Computed values

CoNi2, (001) film, about 12 Å thick ({111} on the underlying cubic axes), with Fe for the outermost Ni by DFT-PBEsol → net magnetic moment μ 1.42 μB/atom
ScHfCu, (100)-oriented slab, about 8 Å thick, with gold in place of the outermost copper by DFT (LDA) → net magnetic moment μ 0.00 μB/atom
(100) Mn4Co3Ni surface (space group I4/mmm, no. 139), slab thickness = 8.0 Å by HSE12 → net magnetic moment μ 2.68 μB/atom
(010) Fe2Pt3Al surface (space group Cmmm, no. 65), slab thickness = 5.8 Å by DFT-PBEsol → net magnetic moment μ 1.13 μB/atom
CoPt8 (space group I4/mmm, no. 139) by DFT (r2SCAN) → net magnetic moment μ 0.44 μB/atom
(001) FeNi2 surface (space group Cmcm, no. 63), slab thickness = 7.0 Å by DFT-PBEsol → net magnetic moment μ 1.36 μB/atom
(010) CrIr5 surface (space group Cmmm, no. 65), slab thickness = 22.7 Å by DFT (r2SCAN) → net magnetic moment μ 0.20 μB/atom
(001) RhCo surface (space group I41/amd, no. 141), slab thickness = 12.9 Å by hybrid DFT (HSE06) → net magnetic moment μ 1.60 μB/atom